Simulation summary

r2SCAN+DMFT at 600 K, paramagnetic predicts that Re2TcO7 (space group I-4m2) (double counting: following, bands: r2scan, kelvin: 600) has an Eg (DMFT, paramagnetic) of 0.0 eV, a long-time μ_loc (DMFT) of 2.55 μ_B and an instantaneous local moment (DFT+DMFT) of 2.8 μ_B.

PBEsol+DMFT at 600 K with a fixed double counting, paramagnetic gives MgCoCuSn (space group F-43m) (double counting: fixed, bands: pbesol, kelvin: 600) an Eg (DMFT, paramagnetic) of 0.0 eV, a m*/m_DFT from DMFT of 1.59, a Sommerfeld coefficient γ per formula unit from DMFT of 10.9 mJ/(mol K²), a largest long-lived local moment along one axis in paramagnetic DMFT of 0.41 μ_B and a largest equal-time local moment ⟨m_z²⟩^(1/2) from dynamical mean-field theory (DMFT) of 1.36 μ_B.

r2SCAN+DMFT at 600 K with a fixed double counting, paramagnetic gives Hf3Nb2Fe5Sb5 (space group Imm2) (double counting: fixed, bands: r2scan, kelvin: 600) an Eg (DMFT, paramagnetic) of 0.0 eV, a largest long-lived local moment along one axis in paramagnetic DMFT of 0.63 μ_B and a largest equal-time local moment ⟨m_z²⟩^(1/2) from dynamical mean-field theory (DMFT) of 1.74 μ_B.

PBEsol+DMFT at 600 K with a fixed double counting, paramagnetic gives FePtBe2 (space group I4/mmm) (double counting: fixed, bands: pbesol, kelvin: 600) an Eg (DMFT, paramagnetic) of 0.0 eV, a m*/m_DFT from DMFT of 2.70, a Sommerfeld coefficient γ per formula unit from DMFT of 31.5 mJ/(mol K²), a largest long-lived local moment along one axis in paramagnetic DMFT of 1.40 μ_B and a largest equal-time local moment ⟨m_z²⟩^(1/2) from dynamical mean-field theory (DMFT) of 2.01 μ_B.

r2SCAN+DMFT at 600 K with a fixed double counting, paramagnetic predicts that CaCoC (space group P4_2/mmc) (double counting: fixed, bands: r2scan, kelvin: 600) has an Eg (DMFT, paramagnetic) of 0.0 eV, a largest long-lived local moment along one axis in paramagnetic DMFT of 0.90 μ_B and a largest equal-time local moment ⟨m_z²⟩^(1/2) from dynamical mean-field theory (DMFT) of 1.52 μ_B.

PBEsol+DMFT at 600 K with a fixed double counting, paramagnetic gives NbVSe4 (space group P-6m2) (double counting: fixed, bands: pbesol, kelvin: 600) an Eg (DMFT, paramagnetic) of 0.0 eV, a m*/m_DFT from DMFT of 1.48, a Sommerfeld coefficient γ per formula unit from DMFT of 24.3 mJ/(mol K²), a largest long-lived local moment along one axis in paramagnetic DMFT of 0.67 μ_B and a largest equal-time local moment ⟨m_z²⟩^(1/2) from dynamical mean-field theory (DMFT) of 1.90 μ_B.

r2SCAN+DMFT at 600 K with a fixed double counting, paramagnetic predicts that CoNi6Pd (space group Fm-3m) (double counting: fixed, bands: r2scan, kelvin: 600) has an Eg (DMFT, paramagnetic) of 0.0 eV, a largest long-lived local moment along one axis in paramagnetic DMFT of 1.25 μ_B and a largest equal-time local moment ⟨m_z²⟩^(1/2) from dynamical mean-field theory (DMFT) of 1.74 μ_B.

PBEsol+DMFT at 600 K with a fixed double counting, paramagnetic predicts that Ti3Nb5S12 (space group P321) (double counting: fixed, bands: pbesol, kelvin: 600) has an Eg (DMFT, paramagnetic) of 0.0 eV, a m*/m_DFT from DMFT of 2.41, a Sommerfeld coefficient γ per formula unit from DMFT of 136.1 mJ/(mol K²), a largest long-lived local moment along one axis in paramagnetic DMFT of 0.79 μ_B and a largest equal-time local moment ⟨m_z²⟩^(1/2) from dynamical mean-field theory (DMFT) of 1.67 μ_B.